Formula; Symmetry; Method; Distance between the nearest scandium and ruthenium atoms [Å]; Distance between the nearest scandium and selenium atoms [Å]
Ru₂Sc₇Se₂; Imm2; r2SCAN; 2.59; 2.76